DFT results

crystal	case	method	remark	Bader charge of the attacked As [e]	Bader charge of the leaving Se [e]	Bader charge of the molecule's O [e]	Bader charge of the transferred H [e]
amorphous-phase As2Se3	reaction As-Se + H2O → As-OH + H-Se of one molecule with one As-Se bond, saddle-point geometry for one typical bond, originally r(As–Se) = 2.5 Å, θ(As–Se–As) = 88°, CN(attacked As) = 3 Se, CN(leaving Se) = 2 As	r²SCAN+rVV10	a learned potential made the glass; the attacked bond doesn't fully break	0.94	-0.40	-1.16	0.31